When the (11-20) surface of InAuNiSn [P3m1] (4.2 Å film) is calculated with GGA-PBE (remark: doubtful), the density of states within about 0.2 eV of the Fermi level is 0.558 states/eV per atom. We ran LDA on the tetragonal Au2 Ti1(110) surface [I4/mmm, tetragonal] (film 7.2 angstroms in thickness) and found that its density of states within about 0.2 eV of the Fermi level is 0.918 states/eV per atom and its largest spin moment on one atom is 0.004 μB.